potassium lutetium oxide (KLuO2) (space group P6_3/mmc), under 5 GPa / PBEsol / calculated min. direct gap 3.941 eV
C9H9ClO3 (space group P21), at 1 GPa / HSE06+D3(BJ) / calculated min. direct gap 4.244 eV / hole conductivity effective mass (directional harmonic mean) 2.159 mₑ
Ge2Sn3ZnO6 (space group P4mm), at 2 GPa / evGW@r2SCAN / calculated min. direct gap 1.838 eV
Cd3Pb4S3Se4 (space group R3m) / LDA / calculated min. direct gap 0.711 eV
intermetallic ZrFeRhGa (space group F-43m) / SCAN / calculated min. direct gap 0.228 eV
HfSn2S4Se2 (space group P-3m1) / B3PW91 / calculated min. direct gap 2.416 eV
Rb2O (rubidium oxide) (space group Fm-3m), same cell size and shape as K2O / rMS-RPBEl / calculated min. direct gap 3.059 eV
C16Co3CrNO14 (space group P2_1/m), under 4 GPa / HSE06 / calculated min. direct gap 2.938 eV